First-principles data

When a Σ5 (310) boundary in iridium is calculated with PET-MAD (a learned potential), the specific grain-boundary energy is 1.54 J m-2 and the GB expansion e_GB is 0.381 angstrom.
We ran r²SCAN (VASP, on a learned potential's structure, coarse mesh) on the (10-14) ruthenium grain boundary and found that its specific grain-boundary energy is 1.88 J m-2.
We ran PET-MAD (a learned potential) on a Σ17(410) GB in Mo and found that its specific grain-boundary energy is 1.85 J m-2 and its GB expansion e_GB is 0.190 angstrom.